Computed values

Q: What does PET-OMat-S (machine-learned potential) give for Mg2Sc2Ag3 (0001) in R-3m (7.1-Å-thick slab)?
A: The γ_surf is 0.67 J m⁻².